Calculated properties

Calculations on the reaction [C5H7O2]* + Ru(tmm)(CO)3 → [C5H7O2]Ru(tmm)(CO)2* + CO (Ru(tmm)(CO)3 = tricarbonyl(trimethylenemethane)ruthenium) at a full inhibitor layer of acetylacetone (enol) (bound by Hacac + OH* → C5H7O2* + H2O; 3.1 per nm²) on amorphous Ta2O5 with 4.7 OH per nm² (1.27 nm² cell, gas at 10 Pa) with transition-state theory on r²SCAN+rVV10 (remark: not checked against measurements; an unconfirmed saddle; one patch of a glass that a learned potential made; the slab has a lower form; with estimated vibrations) yield a log10 of the net rate per site in s⁻¹ at 150 °C, ignoring competing reactions of -19.3, a log10 of the net rate per site in s⁻¹ at 250 °C, ignoring competing reactions of -15.7 and a log10 of the net rate per site in s⁻¹ at 350 °C, ignoring competing reactions of -13.3.
Calculations on the gas-phase dissociative ionization e⁻ + AsCl2(NEtMe) → AsCl(NEtMe) + Cl⁺ + 2 e⁻ with PBE0-D3(BJ)//ωB97X-D3(BJ) (remark: not checked against measurements) yield a thermodynamic threshold energy at 0 K of 16.30 eV.